Co1 Ir1 Li1 Si1 (F-43m), 1/1 SL / LDA / formation energy: -0.63 eV/atom